First-principles data

crystal & space group & method & mean Bader charge of Ru [e] & mean Bader charge of Ti [e] \\
\hline
RuTi & Pm$\bar{3}$m & r²SCAN & -1.43 & 1.43 \\